{"formula": "Ba2IrO4", "sg": "I4/mmm", "case": "-1% biaxial strain in the (110) plane", "xc": "DFT-PBEsol", "lowest zone-center optical phonon frequency (negative if imaginary) [1/cm]": 94.36}
{"formula": "Li5Cu3", "sg": "P4/mmm", "xc": "DFT-r2SCAN", "300 K lattice-scattering resistivity in the basal plane [μΩ-cm]": 7.614, "phonon contribution to the c-axis resistivity at 300 K [μΩ-cm]": 17.76, "electron-phonon interaction constant lambda": 0.445, "mean free path l_e of conduction electrons at 300 K [nm]": 9.729}
{"formula": "sodium lanthanum titanate", "sg": "R3", "xc": "vdW-DF-C09", "remark": "doubtful", "CBM effective mass [m_e]": 0.88}
{"formula": "cesium hexafluoroiodate(V)", "sg": "R-3", "case": "biaxial ε_∥ = +2%, (10-10) plane", "xc": "vdW-DF3-opt2", "elastic strain energy [meV per atom]": 1.149, "mean in-plane stress (negative in compression) [GPa]": 0.649}
{"formula": "ScPtP", "sg": "P-6m2", "xc": "mBEEF", "enthalpy of formation [eV atom⁻¹]": -1.3}
{"formula": "Pb4S2SeTe", "sg": "I-4m2", "case": "external pressure of 0.5 GPa", "xc": "HISS", "theoretical energy gap [eV]": 0.6}
{"formula": "YScAg4", "sg": "C2/m", "case": "biaxial ε_∥ = +1%, (010) plane", "xc": "optB86b-vdW", "theoretical energy gap [eV]": 0.0}
{"formula": "Cd3S2Te", "sg": "P63mc", "xc": "DFT-r2SCAN", "remark": "without LO-TO splitting", "ω_max(Γ) [1/cm]": 289}
{"formula": "Cd2Sn3O8", "sg": "C2/m", "case": "external pressure of 6 GPa", "xc": "DFT-HSE06", "theoretical energy gap [eV]": 3.2}
{"formula": "TiNbTa4C6", "sg": "C2/m", "xc": "DFT-r2SCAN", "density of states within about 0.4 eV of the Fermi energy [states/eV per atom]": 0.301, "highest zone-center phonon frequency of the computed cell [1/cm]": 697.3, "alloy formation enthalpy from the Immm parent compounds TiTa2C3 and NbTa2C3 [meV per atom]": -3.244}
{"formula": "cubic calcium metasilicate perovskite", "sg": "Pm-3m", "xc": "DFT-r2SCAN", "unit cell dimension a [Å]": 3.571, "density [g cm⁻³]": 4.236, "mean nearest-neighbor separation [Å]": 1.933, "mean nearest-neighbour (NN) distance of silicon for a coordination number of 6 [Å]": 1.785, "measured": "density 4.2 g/cm³ (cubic perovskite, 298 K)"}
{"formula": "CoCuAl2", "sg": "Imm2", "xc": "DFT-HSE06", "volume [Å³ per atom]": 12}
{"formula": "Zr6NiGa2", "sg": "P-62m", "case": "external pressure of 4 GPa", "xc": "OFR2", "theoretical energy gap [eV]": 0.0}
{"formula": "Hf2Ni2Sn", "sg": "Cmmm", "xc": "DFT-r2SCAN", "density of states within about 0.2 eV of the Fermi energy [states/eV per atom]": 0.521}
{"formula": "Hg3Al3S3IBr2", "sg": "P31m", "xc": "HSE03", "remark": "doubtful: it includes the strain energy of another functional's geometry", "alloy formation enthalpy from the P3m1 parent compounds HgAlSBr and HgAlSI [meV per atom]": 1.738}
{"formula": "YSc2Rh3Ni3In3", "sg": "Imm2", "xc": "DFT-r2SCAN", "volume [Å³ per atom]": 16}
{"formula": "Sn7C", "sg": "P-43m", "case": "shear strain of +3% between the [001] and [110] directions", "xc": "DFT-r2SCAN", "density of states within about 0.2 eV of the Fermi energy [states/eV per atom]": 0.289, "elastic strain energy [meV per atom]": 2.135, "shear stress σ_s [GPa]": 0.799}
{"formula": "CaCd3O4", "sg": "Pm-3m", "xc": "DFT-r2SCAN", "volume [Å³ per atom]": 13}
{"formula": "LuO3", "sg": "Cmcm", "case": "+2% biaxial strain in the (001) plane", "xc": "DFT-PBEsol", "theoretical energy gap [eV]": 0.0}
{"formula": "calcium gallate", "sg": "P21/m", "xc": "MACE-MPA-0 (machine-learned potential)", "bulk modulus B_0 [GPa]": 132}
{"formula": "CdAgBi", "sg": "P63mc", "xc": "SevenNet-0 (machine-learned potential)", "enthalpy of formation [eV atom⁻¹]": 0.0}
{"formula": "ordered ReSe1.5Te0.5", "sg": "P-6m2", "xc": "r2SCAN+rVV10", "enthalpy of formation [eV atom⁻¹]": 0.0}
{"formula": "Ga4SeS5", "sg": "Cm", "xc": "r2SCAN+D3(BJ)", "mean nearest-neighbour (NN) distance of sulfur for a coordination number of 3 [Å]": 2.393, "mean nearest-neighbour (NN) distance of selenium for a coordination number of 3 [Å]": 2.434}
{"formula": "chalcopyrite magnesium silicon phosphide", "case": "-1.5% uniaxial strain parallel to [001]", "xc": "DFT-HSE06", "theoretical smallest direct gap [eV]": 1.917, "measured": "unstrained MgSiP2 (chalcopyrite, I-42d): band gap 2.03 eV (298 K, pseudodirect, E perpendicular to c, photoconductivity)"}